DFT results

Within transition-state theory on ωB97M-V//r2SCAN+rVV10, the reaction O-[C3H9Si]* + HfI4 → O-HfI3* + [C3H9Si]I at a full inhibitor layer of (dimethylamino)trimethylsilane (bound by SiMe3(NMe2) + H* → SiC3H9* + C2H7N; 2.5 per nm²) on amorphous HfO2 with 6.7 OH per 100 Å² of surface (in-plane cell area 1.19 nm², pressure of the gas 10 Pa) (remark: not checked against measurements; one patch of a glass that a learned potential made; with estimated vibrations) is found to have a log10 of the forward rate constant from the adsorbed state (s⁻¹) at 250 °C of -9.7.
Within r2SCAN+rVV10, the reaction Ge-H* + MoCl5 → Ge-Cl* + MoHCl4 on Ge(100)-(2×1):H with one H per dimer atom (1.28 nm² supercell) is found to have a length of the new Ge-Cl bond in the product of 2.19 Å.
The reaction O-H* + Ru(tmm)(CO)3 → O-Ru(CO)3(tmm·H)* (Ru(tmm)(CO)3 = tricarbonyl(trimethylenemethane)ruthenium) at a full inhibitor layer of butanethiol (bound by BuSH → C4H9S* + H*; 0.7 per nm²) on dehydrated amorphous SiO2 with 1.4 free OH groups per nm² and strained, exposed Si atoms (in-plane cell area 1.45 nm², pressure of the gas 10 Pa) was studied in transition-state theory on optB88-vdW//r2SCAN+rVV10 (remark: not checked against measurements; from a constrained structure, not a true saddle; one patch of a glass that a learned potential made; the slab has a lower form; the true top may be higher; with estimated vibrations), where its log10 of the rate constant of the reverse reaction in s⁻¹ at 250 °C equals 0.7.
The reaction [C8H17O3P]H* + Ru(EtCp)2 → [C8H17O3P]Ru(EtCp)* + EtCpH (Ru(EtCp)2 = bis(ethylcyclopentadienyl)ruthenium) at a full inhibitor layer of octylphosphonic acid (bound by OctPO3H2 → PC8H18O3* + ½ H2; 5.0 per nm²) on clean TiN(100) (in-plane cell area 1.78 nm², pressure of the gas 10 Pa) was studied in transition-state theory on rev-vdW-DF2//r2SCAN+rVV10 (remark: not checked against measurements; from a constrained structure, not a true saddle; its electronic state is in doubt; with estimated vibrations), where its log10 of the forward rate constant from the adsorbed state (s⁻¹) at 250 °C equals -66.2.